Q: What does WC give for MgIrRhAl (space group F-43m)?
A: The computed band gap is 0.00 eV.

Task: estimate the HISS+SOC result for a (010)-cut slab of CsRbTlBi (with a thickness of about 9 Å, orientation given in the ordered crystal's own axes).
Answer: computed band gap 0.00 eV

Q: What does HSE06 give for the (010) face of MgPb2SnSe4 (space group #12) (film 4.2 angstroms in thickness)?
A: The computed band gap is 2.44 eV.

Task: estimate the PBEsol result for ScHfPd4Pt2 (space group #115).
Answer: computed band gap 0.00 eV

Q: What does HSE06 give for W (space group Pm-3n)?
A: The computed band gap is 0.00 eV.
Measurements on W (Pm-3n) find a band gap of 0 eV (β, a metal, no gap).

Q: What does HSE06 give for the (11-20) face of Ti2PtNiAl2 (space group #187) (film 8.7 angstroms in thickness)?
A: The computed band gap is 0.00 eV.

Q: What does r2SCAN give for the (100) face of U2Ni2In (space group #127) (film 3.7 angstroms in thickness)?
A: The computed band gap is 0.00 eV.

Task: estimate the WC result for VInO3 (space group R3c).
Answer: computed band gap 0.00 eV

Task: estimate the WC result for the (100) face of Ti3InN (space group #12) (film 17.7 angstroms in thickness).
Answer: computed band gap 0.00 eV

Q: What does HLE16 give for ordered Na1.5Li0.5MnBr2Cl2 (space group #6)?
A: The computed band gap is 3.63 eV.

Task: estimate the PBEsol result for Mg3PdAu5Zn3 (space group #44).
Answer: computed band gap 0.00 eV

Task: estimate the PBEsol+DMFT result for the (11-20) face of Mo3MnAl2C2 (space group #156) (film 4.4 angstroms in thickness).
Answer: computed band gap 0.00 eV